Within HSE06, the (1 1 0) surface plane of Ga$_2$PSb (I$\bar{4}$2d) (16.3 Å thick film) is found to have an E$_{vac}$ − E$_{CBM}$ of 3.87 eV. Neutral V$_{\mathrm{Ga}}$ (site 3 of 3) in Ga$_5$N$_2$As$_3$ (C2) (30-atom supercell) was studied in PBEsol, where its DOS near E$_F$ (about ±0.4 eV) equals 0.222 states/eV per atom.